Calculated properties

According to DFT-LDA, TiZrTa2Ge2 (I4mm, no. 107) (remark: doubtful: it includes the strain energy of another functional's geometry) has an E_form of -0.59 eV atom⁻¹. According to DFT-LDA, Li2BaCaSb2 (P-3m1, no. 164) has an E_form of -1.03 eV atom⁻¹. At the vdW-DF-C09 level, LaIrIn3 (I4mm, no. 107) shows an E_form of -0.35 eV atom⁻¹. At the SOGGA11 level, V4LiCuC2 (P-6m2, no. 187) shows an E_form of -0.35 eV atom⁻¹. According to RPA@r²SCAN, ZrAuCu (P-6m2, no. 187) has an E_form of -0.37 eV atom⁻¹. At the PET-OMAD-S (machine-learned potential) level, TiGaAl (P-6m2, no. 187) shows an E_form of -0.37 eV atom⁻¹. According to GGA-PBEsol, Y2Cu3Zn (R-3m, no. 166) has an E_form of -0.21 eV atom⁻¹. At the DFT-LDA level, LiScAuGa (F-43m) shows an E_form of -0.74 eV atom⁻¹.